Crystal & Space group & System & Functional & ΔEf [eV] \\
\hline
MnNbGe & P-62m & neutral missing Nb atom, Nb-rich & r2SCAN meta-GGA & 2.33 \\
ThGe2 & Cmcm & neutral missing Th atom, Th-rich & r2SCAN meta-GGA & 4.38 \\
Mn2ZnS4 & Fd-3m & neutral missing Zn atom, Zn-rich & r2SCAN meta-GGA & 2.10 \\
Sm2ErYP4 & P2/m & neutral Sm vacancy, site 1f at 0 0.5 0.5, Sm-rich & r2SCAN meta-GGA & 7.52 \\